Computed values

formula	space group	case	method	remark	result	experimental value
diamond cubic Si	Fd-3m	platinum–vacancy pair (PtSi–VSi), charge-state-specific ground-state geometry	r2SCAN	-	lowest principal value of the elastic dipole (positive if it expands the crystal) (charge -2, Fermi level at the valence band top) -38.5 eV; middle principal value of the elastic dipole (positive if it expands the crystal) (charge -2, Fermi level at the valence band top) -17.2 eV; highest principal value of the elastic dipole (positive if it expands the crystal) (charge -2, Fermi level at the valence band top) -17.2 eV	-
bare amorphous InGaZnO4	-	etch step *GaF2 + HF(g) → *GaF2-F + H (on 1 O) (HF splitting its H-F bond; once the site has reacted with 2 HF), 1.16 nm² cell	r2SCAN+rVV10	one patch of a glass that a learned potential made	Ga-F distance at the transition state (a bond that the reaction forms) 2.09 Å; F-H distance at the transition state (a bond that the reaction breaks) 1.20 Å; lower bound on the transition state's imaginary frequency 319 cm-1	-
isolated neutral Ne–In diatomic system	-	head-on impact, CM-frame energies, lowest electronic state obtained	scalar-relativistic PBE0	not checked against measurements	distance of closest approach (at 1000 eV) 0.4953 Å; distance of closest approach (at 3000 eV) 0.3257 Å	-
HfCl4/monoclinic HfO2(001) adsorption system, bare surface	-	non-dissociative adsorption, θ = 0.95 nm⁻²	r2SCAN+rVV10	partly dissociated, with a bond stretched by over 18%; the surface is metastable, as it has a lower form; a bond of the surface opens	shortest bond from adsorbate Cl to surface Hf 2.57 Å; shortest bond from adsorbate Hf to surface O 1.98 Å; largest change in Hf-Cl bond length on adsorption 0.439 Å	-
the reaction W((CH3)3CN)(N(CH3)2)* → W(N(CH3)2)* + (CH3)3CN* on Si-terminated tetragonal WSi2(112)	-	-	rev-vdW-DF2	-	W-N distance in the transition state (breaking bond) 2.20 Å; magnitude of the transition state's imaginary frequency (rigid slab) 116 cm-1; net Bader charge on the adsorbate in the transition state -1.28 e; zero-point correction to the forward barrier -0.04 eV	-
amorphous Si3N4 with 4.3 NH2 and 4.3 NH per nm²	-	reaction C5H7O2* + H2O → Hacac + OH* at a full inhibitor layer of acetylacetone (enol) (bound by Hacac + NH2* → C5H7O2* + NH3; 3.4 per nm²), 1.16 nm² cell	r2SCAN+rVV10	its edge-sharing tetrahedra may be unusually reactive; one patch of a glass that a learned potential made; the slab has a lower form	length of the new O-Si bond in the product 1.65 Å	-
gaseous Rh(dmae)2⁺	-	singlet, cation of: bis(2-dimethylaminoethoxo)rhodium	ωB97X-D3(BJ)	-	zero-point energy 8.060 eV	-
gas-phase dissociation Ga(OAc)3⁻ (rearranged) → Ga(OAc)2⁻ (rearranged) + OAc	-	-	ωB97M-V//ωB97X-D3(BJ)	not checked against measurements	dissociation energy at 0 K 2.74 eV	-
CHCHCCHO* + O* -> CHCHCCO* + OH* on Ru (10-15)	-	-	harmonic transition-state theory on r2SCAN+rVV10//rev-vdW-DF2	the same calculation in rev-vdW-DF2 missed its lab check on barriers	log10 of the forward rate constant in s⁻¹ (200 °C, per site at unit coverages) -5.9; log10 of the forward rate constant in s⁻¹ (300 °C, per site at unit coverages) -2.5; log10 of the forward rate constant in s⁻¹ (400 °C, per site at unit coverages) -0.1; log10 of the backward rate constant in s⁻¹ (300 °C, per site at unit coverages) -0.6	-
OH-terminated amorphous SiO2 (4.1 OH nm⁻²)	-	reaction [C4H7O2]* + HfCp(NMe2)3 → NMe2* + [C4H7O2]Hf(C5H5)(NMe2)2 (HfCp(NMe2)3 = (cyclopentadienyl)tris(dimethylamido)hafnium) at a full inhibitor layer of butanoic acid (bound by nPrCOOH + OH* → C4H7O2* + H2O; 3.4 per nm²), less one molecule per cell,, surface cell area 1.45 nm²	rev-vdW-DF2//r2SCAN+rVV10	not checked against measurements; one patch of a glass that a learned potential made; the by-product is still bonded; the slab has a lower form	reaction energy (from the separated reactants to an intermediate that still holds the by-product) 0.40 eV	-
one Ti atom on free-standing pristine monolayer 1T-PtSe2	-	-	r2SCAN+rVV10	not checked against measurements; may not be converged	barrier to pass through the sheet from its deepest site 1.66 eV	-
hydrogenated amorphous silicon carbon nitride (SiCN:H) with 39 at.% H (model composition Si36N22C28H54)	-	one NO molecule, transition state at a single cell's bottleneck: centre to nearest atom of the empty glass 1.95 Å, shortest guest–glass separation N···H 2.12 Å	r2SCAN+rVV10	the glass is a bond-switching model; the search can miss sites where the gas takes an electron or reacts	harmonic wavenumber of the guest with the glass held still (highest mode) 1910 cm-1; harmonic wavenumber of the guest with the glass held still (2nd highest mode) 230 cm-1; harmonic wavenumber of the guest with the glass held still (3rd highest mode) 180 cm-1; harmonic wavenumber of the guest with the glass held still (4th highest mode) 140 cm-1; harmonic wavenumber of the guest with the glass held still (5th highest mode) 130 cm-1	-
OH on fluorinated β-phase Ga2O3(010) with terminal and bridging F densities of 2.9 and 8.7 nm⁻²	-	non-dissociative adsorption, θ = 0.73 nm⁻²	r2SCAN+rVV10	the surface is metastable, as it has a lower form	deformation energy of the surface 0.30 eV; deformation energy of the adsorbate 0.06 eV; interaction energy of the deformed adsorbate and surface -1.83 eV; nonlocal dispersion term of the adsorption energy -0.10 eV; zero-point energy change on adsorption 0.10 eV; highest harmonic wavenumber of the adsorbate 2769 cm-1	-
Al-site In near the a-Al2O3/a-InGaZnO4 interface	-	0.2 Å from interface 1 in a-InGaZnO4, coordinated by 5 O	TASK	one site in one model; the same calculation in HSE06 missed its lab check	transition level above valence band of amorphous InGaZnO4 (+2/0) 0.07 eV	-
non-crystalline In–Ga–Zn oxide with [In]:[Ga]:[Zn] = 1:1:4	-	Ga atom (neighbours O at 1.80, 1.80, 1.82 and 1.92 Å; nearest metal Zn at 2.91 Å; 2.46 Å from the defect) at interstitial H (charge +1; as a hydroxyl; nearest metals Ga at 2.5 Å, Zn at 2.5 Å, Zn at 2.5 Å, Zn at 2.6 Å and Zn at 2.9 Å)	r2SCAN	not checked against measurements; a learned potential made the glass; without the cell's charged background, about 0.2 eV higher per unit of positive charge; with the core hole its sign may differ	initial-state Ga 1s binding-energy shift (relative to its element's mean in the defect-free film) 0.04 eV; initial-state Ga 1s binding-energy shift (relative to the same atom without the defect) 0.60 eV	-
TiN(111) covered by 2/3 ML O + 1/3 ML OH, both on the N sites that continue the bulk lattice	-	surface O atom (bonded to 3 Ti, and to Ti of the adsorbate; 0.1 Å above the adsorbate-free surface's top heavy atom) beside intact adsorbed TiCl4, θ = 1.08 nm⁻²	r2SCAN on r2SCAN+rVV10 geometries	an idealized termination	Bader charge of O (ground state) -1.29 e; Bader charge of O (with the core hole, counting its charge) -0.83 e	-
SnCl2 on hydroxylated α-Al2O3(0001) with 15.3 bridging OH per nm²	-	non-dissociative adsorption, θ = 0.73 nm⁻²	HSE06-D3//r2SCAN+rVV10	not checked against measurements	adsorption energy (negative if bound) -2.10 eV	-
the reaction Al(C2H5)2(Cp)* → Al(C2H5)(Cp)* + C2H5* on Al/Ir-terminated IrAl(110)	-	-	harmonic transition-state theory on optB88-vdW//rev-vdW-DF2	the same calculation in rev-vdW-DF2 missed its lab check on barriers	log10 of the forward rate constant in s⁻¹ (200 °C) 8.2; log10 of the forward rate constant in s⁻¹ (300 °C) 9.2; log10 of the forward rate constant in s⁻¹ (400 °C) 9.8; log10 of the backward rate constant in s⁻¹ (300 °C, per site at unit coverages) 5.2; log10 of the reaction probability per collision from the gas (300 °C) 0.0	-
dissociative electron attachment to gas-phase CH2FCl yielding Cl⁻ and CH2F	-	-	r2SCAN-D4//ωB97X-D3(BJ)	not checked against measurements	thermochemical threshold energy at 0 K -0.10 eV	-
(10-10) surface of GaN with one NH2 group bound to each outermost gallium atom and one hydrogen atom to each outermost nitrogen atom	-	Si atom (in C3H9Si; bonded to 3 C, and to N of the surface) of the adsorbed product of the step N-H* + SiMe3(NMe2) → N-SiMe3* + HNMe2, θ = 1.01 nm⁻²	r2SCAN ΔSCF on r2SCAN+rVV10 geometries	its lab check passed, but had no case like this; the product may have lower forms	core-level Si 2p3/2 binding energy (from the vacuum level of the adsorbate-free surface, calibrated to one measured line) 104.61 eV	-
cubic Mo	Im-3m	Zn replacing Mo at a ⟨100⟩ dislocation of edge character, b = ⟨100⟩, line direction ⟨011⟩, slip plane (011), defect spacing of 8.9 Å along the line	r2SCAN on PBEsol geometries	this method missed its lab check in other metals	binding energy to the dislocation (positive if they attract) 1.28 eV	-
an isolated pair of neutral Cr and Mn atoms	-	lowest electronic state found, the interaction energy over the bare nuclei's repulsion	scalar-relativistic r2SCAN	not checked against measurements	screening function (0.2 Å apart) 0.257; screening function (0.25 Å apart) 0.195; screening function (0.3 Å apart) 0.150; screening function (0.35 Å apart) 0.118; screening function (0.4 Å apart) 0.0948; screening function (0.45 Å apart) 0.0777	-
rutile SnO2	-	indium–vacancy complex (InSn–VO), charge state +1	r2SCAN	such values missed their lab check	initial-state O 1s binding-energy shift from the perfect crystal (mean over 2 atoms 3.8 Å from the defect's centre) 0.71 eV; initial-state O 1s binding-energy shift from the perfect crystal (one atom 4.1 Å from the defect's centre) 0.48 eV; initial-state O 1s binding-energy shift from the perfect crystal (one atom 5.1 Å from the defect's centre) 0.58 eV	-
3C-SiC	F-43m	aluminum incorporated on the silicon sublattice (AlSi), charge-state-specific ground-state geometry	DD-r2SCAN	not checked against measurements	transition level above valence band (0/-1) 0.34 eV; pressure coefficient of the transition level's height above the valence band (0/-1) 1 meV/GPa; pressure coefficient of the transition level's depth below the conduction band (0/-1) -3 meV/GPa	SiC (3C, F-43m): defect level above the valence band = 0.25 eV (for Al, acceptor, approximate value)
orthorhombic Rh5 Ti3	Pbam	r²SCAN geometry, c < a < b setting	r2SCAN with spin–orbit coupling + Boltzmann transport with a constant mean free path	the same calculation in r2SCAN missed its lab check	apparent carrier density from the size of the mean Hall coefficient at 295 K 1.91 ×10²² cm⁻³; Hall mobility at 295 K per nm of mean free path 1.72 cm²/(V s)	-
initially bare rutile TiO2(110), after replacing 7.8 O per nm² by 2 Cl each	-	reaction O(surface) + Cl2(g) → 2 Cl(surface) + 1/2 O2(g), 1.15 nm² cell	r2SCAN+rVV10	not checked against measurements; a rebuilt layer, which a real surface needn't reach; sensitive to the slab's thickness	mean reaction energy (from zero up to this coverage) 0.31 eV	-
gas-phase reaction PEt3 → PHEt2 + C2H4	-	-	ωB97M-V//PBE0-D3(BJ)	not checked against measurements	activation enthalpy at 298 K (one step) 311.2 kJ/mol; Gibbs energy of activation at 298 K and 1 bar (one step) 308 kJ/mol; Gibbs energy of activation at 500 K and 1 bar (one step) 307 kJ/mol; Gibbs energy of activation at 700 K and 1 bar (one step) 305 kJ/mol	-
the reaction 2 RuH2(PF3)4(g) + 3 SiHCl3(g) + H2(g) → Ru2Si3(s) + 8 PF3(g) + 9 HCl(g)	-	-	r2SCAN+rVV10//rev-vdW-DF2	this method missed its lab check, putting depositions too far uphill	electronic reaction energy 10.31 eV; reaction free energy with each gas at 1 bar (200 °C) 2.00 eV; reaction free energy with each gas at 1 bar (300 °C) 0.40 eV; reaction free energy with each gas at 1 bar (400 °C) -1.17 eV	-
P63mc 4H-SiC with 6.25% Te occupancy of the Si sublattice (3.0×10²¹ cm⁻³)	-	periodic supercell, dopant charge state q = 0, k site next to 4 C, undoped r2SCAN cell parameters, site point group Cs, SOC not included	r2SCAN	not checked against measurements; its carriers are neither clearly free nor bound	computed mean energy of the impurity band in the gap (above the valence band edge) 2.08 eV; computed bottom of the impurity band in the gap (above the valence band edge) 1.14 eV; computed top of the impurity band in the gap (above the valence band edge) 2.61 eV; filling of the impurity band in the gap 93 %; share on Te of the impurity band in the gap 35 %; share on Te's neighbors of the impurity band in the gap 35 %	-
bare W(110) slab	-	reaction [C2H3O2]* + HfCpCl3 → Cl* + [C2H3O2]Hf(C5H5)Cl2* (HfCpCl3 = trichloro(cyclopentadienyl)hafnium) at a full inhibitor layer of acetic acid (bound by AcOH → C2H3O2* + ½ H2; 7.4 per nm²), less one molecule per cell,, surface cell area 1.48 nm²	rev-vdW-DF2//r2SCAN+rVV10	not checked against measurements; a product has no bond to the surface, and might desorb	reaction energy (from the separated reactants to the adsorbed products) 0.26 eV	-
the reaction Ti(CH3)Cl3(g) + 6 SiHCl3(g) → TiSi2(s) + SiCl3CH3(g) + 3 SiCl4(g) + 6 HCl(g)	-	-	RPBE//rev-vdW-DF2	this method missed its lab check, putting depositions too far uphill	electronic reaction energy 3.89 eV; reaction free energy with each gas at 1 bar (200 °C) 2.46 eV; reaction free energy with each gas at 1 bar (300 °C) 2.18 eV; reaction free energy with each gas at 1 bar (400 °C) 1.89 eV	-
gas-phase reaction Si(CH3)2(N(CH3)2)2 + Si(OH)2(OSiH3)2 → Si(CH3)2(N(CH3)2)(OSi(OH)(OSiH3)2) + HN(CH3)2	-	second reactant: a molecular model of a geminal silanol; surface modeled: silica	transition-state theory with Eckart tunneling on PBE0-D3(BJ)//ωB97X-D3(BJ)	not checked against measurements; part of the path wasn't followed, so the barrier may be higher	log10 of the rate constant in cm³ molecule⁻¹ s⁻¹ (100 °C, high-pressure limit) -21.9; log10 of the rate constant in cm³ molecule⁻¹ s⁻¹ (200 °C, high-pressure limit) -21.1; log10 of the rate constant in cm³ molecule⁻¹ s⁻¹ (300 °C, high-pressure limit) -20.5; log10 of the rate constant in cm³ molecule⁻¹ s⁻¹ (400 °C, high-pressure limit) -20.1	-